Calculations on the removal of one surface atom as IrO2(g) on bare Ir(111) following oxygen adsorption, 15.7 × 10¹⁴ cm⁻² O added (0.76 nm² supercell) with r2SCAN+rVV10 (remark: not checked against measurements; a rebuilt layer, which a real surface needn't reach; an upper bound) yield a minimum removal energy over the sites sampled, any ligands coming from the surface of 3.95 eV.
Calculations on the removal of one surface atom as RhF(g) on initially bare Rh(111), after adsorbing 8.0 F per nm² (0.75 nm² cell) with r2SCAN+rVV10 (remark: not checked against measurements; an upper bound; r2SCAN+rVV10's magnetism here may be an artefact) yield a minimum removal energy over the sites sampled, any ligands coming from the surface of 5.81 eV.
Calculations on the removal of one surface atom as GeH3(g) on Ge(110):H with one H on every top-layer Ge atom, plus 8.8 adsorbed H per nm² (1.36 nm² supercell) with r2SCAN+rVV10 (remark: not checked against measurements; a rebuilt layer, which a real surface needn't reach; an upper bound) yield a minimum removal energy over the sites sampled, any ligands coming from the surface of 2.61 eV.
With HSE06//r2SCAN+rVV10, we obtain for the removal of one surface atom as SiO(g) on initially bare 4H-SiC(11-20), after adsorbing 22.4 O per nm² (1.07 nm² cell) (remark: not checked against measurements; a lower structure may exist; a rebuilt layer, which a real surface needn't reach; an upper bound) a minimum removal energy over the sites sampled, any ligands coming from the surface of 6.63 eV.
Calculations on the removal of one surface atom as SiI2(g) on initially bare Si(100), with buckled dimers (p(2×2)), after adsorbing 6.8 I per nm² (1.18 nm² cell) with rev-vdW-DF2//r2SCAN+rVV10 (remark: not checked against measurements; an upper bound) yield a minimum removal energy over the sites sampled, any ligands coming from the surface of 4.49 eV.
Calculations on the removal of one surface atom as GaF3(g) on F-adsorbed GaN(10-10) (θ = 8.1 F/nm², initially adsorbate-free surface) (0.99 nm² supercell) with r2SCAN+rVV10 (remark: not checked against measurements; a rebuilt layer, which a real surface needn't reach; an upper bound) yield a minimum removal energy over the sites sampled, any ligands coming from the surface of 5.57 eV.
With r2SCAN+rVV10, we obtain for the removal of one surface atom as WO2Br2(g) on initially bare monoclinic WO3(001), after replacing 3.7 O per nm² by 2 Br each (1.08 nm² cell) (remark: not checked against measurements; an upper bound) a minimum removal energy over the sites sampled, any ligands coming from the surface of 4.07 eV.
Calculations on the removal of one surface atom as AsF3(g) on F-adsorbed GaAs(110) (θ = 17.7 F/nm², initially adsorbate-free surface) (1.35 nm² supercell) with HSE06//r2SCAN+rVV10 (remark: not checked against measurements; a rebuilt layer, which a real surface needn't reach; an upper bound) yield a minimum removal energy over the sites sampled, any ligands coming from the surface of 0.71 eV.
With r2SCAN+rVV10, we obtain for the removal of one surface atom as TiF4(g) on fluorinated TiO2 anatase (101) carrying 5.2 atop and 5.2 bridging F per square nanometre, after each of 0.9 O per square nanometre was replaced by 2 F (1.16 nm² supercell) (remark: not checked against measurements; a rebuilt layer, which a real surface needn't reach; an upper bound) a minimum removal energy over the sites sampled, any ligands coming from the surface of 2.11 eV.
Calculations on the removal of one surface atom as TaF(g) on cubic-phase TaN (100) surface, bare before adsorption, with 15.6 × 10¹⁴ F atoms/cm² adsorbed (0.77 nm² supercell) with RPBE//r2SCAN+rVV10 (remark: not checked against measurements; a rebuilt layer, which a real surface needn't reach; an upper bound; r2SCAN+rVV10's magnetism here may be an artefact; the slab may be too thin; the starting surface has a lower form) yield a minimum removal energy over the sites sampled, any ligands coming from the surface of 6.68 eV.
With r2SCAN+rVV10, we obtain for the removal of one surface atom as NH3(g) on H-adsorbed NbN(100) (θ = 20.6 H/nm², initially adsorbate-free surface) (0.78 nm² supercell) (remark: not checked against measurements; a rebuilt layer, which a real surface needn't reach; an upper bound) a minimum removal energy over the sites sampled, any ligands coming from the surface of 1.13 eV.